FeGe (C2/m), (100) surface, ending in Ge over 2 Fe
functional: r²SCAN
electron work function: 4.5 eV

SrCa6Ag2(001) surface (C2/m, monoclinic), terminated by a half-occupied layer of Sr over Ca
functional: r²SCAN
electron work function: 2.6 eV

YZrAs2(10-11) surface (R-3m, rhombohedral), terminated by a half-occupied layer of Y over As
functional: r²SCAN
electron work function: 2.6 eV

GeVO2 (R-3m), (10-11) surface, ending in half a plane of Ge over O
functional: r²SCAN
electron work function: 4.7 eV

Mn2Fe3Ga3(001) surface (Pmmm, orthorhombic), terminated by FeGa over Mn
functional: r²SCAN
electron work function: 4.5 eV

SrHgSn(0001) surface (P6_3mc, hexagonal), terminated by a half-occupied layer of Sr over Hg
functional: r²SCAN
electron work function: 1.9 eV

GeTaS3 (Pnma), (101) surface, ending in Ge over S and S
functional: r2SCAN+rVV10
electron work function: 4.8 eV

La6As5Se (C2/m), (010) surface, ending in La2AsSe over La2As2
functional: r2SCAN+rVV10
electron work function: 2.8 eV